Q: What does r2SCAN give for an extra Co atom in hydrogenated amorphous silicon nitride (SiN:H) with 20% H (charge 0, mean over cells' lowest sites) (remark: this method missed its lab check; the glass is a bond-switching model)?
A: The separation of the cobalt atom from its closest neighbor is 1.55 Å.

Q: What does r2SCAN give for an additional Co atom in carbon-doped oxide (SiCOH) with one methyl per Si atom (defect charge -1, energetically preferred site of each cell, arithmetic mean over cells) (remark: this method missed its lab check; the glass is a bond-switching model)?
A: The separation of the cobalt atom from its closest neighbor is 1.58 Å.

Q: What does r2SCAN give for Co on an interstitial site at the Shockley partial with a 30° angle between Burgers vector and dislocation line in cubic Si [Fd-3m, cubic] (Burgers vector 1/6⟨112⟩, line along ⟨110⟩, glide plane (111), core structure: glide set, with its core atoms paired along the line, one defect per 15.4 Å of line)?
A: The shortest interatomic distance from Co in the bulk crystal (charge state +1) is 2.41 Å, the Löwdin charge of Co in the bulk, charge state +1 is 0.77 e and the Hirshfeld moment on the Co atom in the bulk crystal (q = +1) is 1.61 Bohr magnetons.

Task: estimate the PBEsol result for substitutional Co on the W site at the 1/2⟨111⟩ edge dislocation in cubic W [Im-3m, cubic] (b = 1/2⟨111⟩, line direction ⟨112⟩, slip plane (110), defect spacing of 7.7 Å along the line).
Answer: nearest-neighbor distance of Co at the dislocation core 2.41 Å, Loewdin partial charge of the cobalt atom at the dislocation core 0.38 e, lowest-energy site to core center distance 1.1 Å and excess Voronoi volume of the lowest-energy site, evaluated in the undecorated dislocation core -2.8 %

Task: estimate the r2SCAN result for an extra Co atom in amorphous GeSe2 (charge +1, mean over cells' lowest sites) (remark: this method missed its lab check; a learned potential made the glass; the guest binds to a flaw of the glass in some cells).
Answer: separation of the cobalt atom from its closest neighbor 2.37 Å